Computed values

## hydroxylated monoclinic HfO2(-111), with 2.3 terminal OH and 2.3 bridging OH per nm², surface Hf atom (bonded to 6 O, and to F of the adsorbate; 1.6 Å below the adsorbate-free surface's top heavy atom) beside intact adsorbed SiMe3F, coverage 0.76 per nm²
r2SCAN ΔSCF on r2SCAN+rVV10 geometries results
remark: its lab check passed, but had no case like this; its calibration, in a metal, may not carry over; at best metastable, as a reacted form is lower; less sure for a transition metal in a compound
EB(Hf 4f7/2) (adsorbate-free surface E_vac = 0, calibrated to one experimental line): 21.69 eV